Crystal, Symmetry, Theory, Result
orthorhombic ordered RhSb0.5As0.5, Pmc2_1, r²SCAN, imaginary part of the interband dielectric function at 3 eV 14; imaginary part of the interband dielectric function at 5 eV 14
tetragonal Zr2CuAu, P4mm, r²SCAN, imaginary part of the interband dielectric function at 3 eV 16; imaginary part of the interband dielectric function at 5 eV 9.0
hexagonal Y2PdSb2, P6_3mc, r²SCAN+rVV10, imaginary part of the interband dielectric function at 0.5 eV 3.8; imaginary part of the interband dielectric function at 0.75 eV 4.8; imaginary part of the interband dielectric function at 1 eV 9.1; imaginary part of the interband dielectric function at 1.25 eV 21; imaginary part of the interband dielectric function at 1.5 eV 25; imaginary part of the interband dielectric function at 2 eV 18
L21 Ni2VGa, -, r²SCAN, imaginary part of the interband dielectric function at 0.5 eV 49; imaginary part of the interband dielectric function at 0.75 eV 42; imaginary part of the interband dielectric function at 1 eV 21; imaginary part of the interband dielectric function at 1.25 eV 22; imaginary part of the interband dielectric function at 1.5 eV 17; imaginary part of the interband dielectric function at 2 eV 23
monoclinic Sr3Zn4Ge2, C2/m, r²SCAN, imaginary part of the interband dielectric function at 0.5 eV 15; imaginary part of the interband dielectric function at 0.75 eV 9.5; imaginary part of the interband dielectric function at 1 eV 13; imaginary part of the interband dielectric function at 1.25 eV 23; imaginary part of the interband dielectric function at 1.5 eV 25; imaginary part of the interband dielectric function at 2 eV 13
Zr3NbSn2C2, P3m1, r²SCAN, imaginary part of the interband dielectric function at 3 eV 16; imaginary part of the interband dielectric function at 5 eV 12
cubic Y6Al2ON, Fm-3m, r²SCAN, imaginary part of the interband dielectric function at 3 eV 8.8; imaginary part of the interband dielectric function at 5 eV 5.8
orthorhombic NbRh2, Pnma, r²SCAN, imaginary part of the interband dielectric function at 3 eV 32; imaginary part of the interband dielectric function at 5 eV 11
orthorhombic Sr4Au3Ge, Pmm2, r²SCAN, imaginary part of the interband dielectric function at 3 eV 7.5; imaginary part of the interband dielectric function at 5 eV 4.9
orthorhombic Ti3MoAu, Cmcm, r²SCAN, imaginary part of the interband dielectric function at 0.5 eV 90; imaginary part of the interband dielectric function at 0.75 eV 66; imaginary part of the interband dielectric function at 1 eV 49; imaginary part of the interband dielectric function at 1.25 eV 42; imaginary part of the interband dielectric function at 1.5 eV 41; imaginary part of the interband dielectric function at 2 eV 33
tetragonal Pd7AuGe2, I4/mmm, r²SCAN, imaginary part of the interband dielectric function at 3 eV 12; imaginary part of the interband dielectric function at 5 eV 5.1
trigonal Y3AgGa2, P-3m1, r²SCAN, imaginary part of the interband dielectric function at 3 eV 13; imaginary part of the interband dielectric function at 5 eV 5.9
tetragonal VW4Cr, P4/mmm, r²SCAN, imaginary part of the interband dielectric function at 0.5 eV 25; imaginary part of the interband dielectric function at 0.75 eV 28; imaginary part of the interband dielectric function at 1 eV 38; imaginary part of the interband dielectric function at 1.25 eV 38; imaginary part of the interband dielectric function at 1.5 eV 34; imaginary part of the interband dielectric function at 2 eV 28
orthorhombic TaPdB, Cmcm, r²SCAN, imaginary part of the interband dielectric function at 3 eV 18; imaginary part of the interband dielectric function at 5 eV 10
tetragonal Ti2Pd9Cu, P4/mmm, r²SCAN, imaginary part of the interband dielectric function at 3 eV 21; imaginary part of the interband dielectric function at 5 eV 5.9
cubic HfZrFeCo, F-43m, r²SCAN, imaginary part of the interband dielectric function at 3 eV 17; imaginary part of the interband dielectric function at 5 eV 13
tetragonal BaCoGa, P4/nmm, r²SCAN+rVV10, imaginary part of the interband dielectric function at 3 eV 7.4; imaginary part of the interband dielectric function at 5 eV 5.3
Zr4Rh2N, Fd-3m, r²SCAN, imaginary part of the interband dielectric function at 0.5 eV 62; imaginary part of the interband dielectric function at 0.75 eV 59; imaginary part of the interband dielectric function at 1 eV 45; imaginary part of the interband dielectric function at 1.25 eV 27; imaginary part of the interband dielectric function at 1.5 eV 22; imaginary part of the interband dielectric function at 2 eV 17
orthorhombic BaSrAgIn, Amm2, r²SCAN, imaginary part of the interband dielectric function at 3 eV 5.3; imaginary part of the interband dielectric function at 5 eV 4.1
orthorhombic Zr2Fe2Al, Cmmm, r²SCAN, imaginary part of the interband dielectric function at 3 eV 17; imaginary part of the interband dielectric function at 5 eV 9.1
BaPt5Ge3, Cmcm, r²SCAN, imaginary part of the interband dielectric function at 0.5 eV 45; imaginary part of the interband dielectric function at 0.75 eV 39; imaginary part of the interband dielectric function at 1 eV 29; imaginary part of the interband dielectric function at 1.25 eV 25; imaginary part of the interband dielectric function at 1.5 eV 24; imaginary part of the interband dielectric function at 2 eV 17
hexagonal Ti3SiC2, P6_3/mmc, r²SCAN, imaginary part of the interband dielectric function at 3 eV 15; imaginary part of the interband dielectric function at 5 eV 12
tetragonal Sc2CoIr3Si4, P-4m2, r²SCAN, imaginary part of the interband dielectric function at 0.5 eV 63; imaginary part of the interband dielectric function at 0.75 eV 58; imaginary part of the interband dielectric function at 1 eV 33; imaginary part of the interband dielectric function at 1.25 eV 34; imaginary part of the interband dielectric function at 1.5 eV 22; imaginary part of the interband dielectric function at 2 eV 15
Sc3ZrRu2, P4/mmm, r²SCAN, imaginary part of the interband dielectric function at 0.5 eV 57; imaginary part of the interband dielectric function at 0.75 eV 33; imaginary part of the interband dielectric function at 1 eV 29; imaginary part of the interband dielectric function at 1.25 eV 30; imaginary part of the interband dielectric function at 1.5 eV 21; imaginary part of the interband dielectric function at 2 eV 18
tetragonal TiIr4Al3, I4/mmm, r²SCAN, imaginary part of the interband dielectric function at 0.5 eV 23; imaginary part of the interband dielectric function at 0.75 eV 7.4; imaginary part of the interband dielectric function at 1 eV 9.4; imaginary part of the interband dielectric function at 1.25 eV 13; imaginary part of the interband dielectric function at 1.5 eV 13; imaginary part of the interband dielectric function at 2 eV 15
tetragonal Y4Ru3In, P4/mmm, r²SCAN, imaginary part of the interband dielectric function at 3 eV 11; imaginary part of the interband dielectric function at 5 eV 9.0
rhombohedral Sr2RhGe, R3m, r²SCAN+rVV10, imaginary part of the interband dielectric function at 3 eV 4.3; imaginary part of the interband dielectric function at 5 eV 2.9
HfAuZn2, Cmcm, r²SCAN, imaginary part of the interband dielectric function at 0.5 eV 39; imaginary part of the interband dielectric function at 0.75 eV 35; imaginary part of the interband dielectric function at 1 eV 32; imaginary part of the interband dielectric function at 1.25 eV 33; imaginary part of the interband dielectric function at 1.5 eV 29; imaginary part of the interband dielectric function at 2 eV 20
monoclinic Sc3IrGa3, C2/m, r²SCAN, imaginary part of the interband dielectric function at 3 eV 11; imaginary part of the interband dielectric function at 5 eV 11
tetragonal Pt2Ga2Bi, I4/mmm, r²SCAN, imaginary part of the interband dielectric function at 3 eV 12; imaginary part of the interband dielectric function at 5 eV 8.1
monoclinic BaLa3Ru, C2/m, r²SCAN, imaginary part of the interband dielectric function at 3 eV 11; imaginary part of the interband dielectric function at 5 eV 3.7
tetragonal Ba2MgAg3Ga4, P-4m2, r²SCAN, imaginary part of the interband dielectric function at 3 eV 7.1; imaginary part of the interband dielectric function at 5 eV 4.9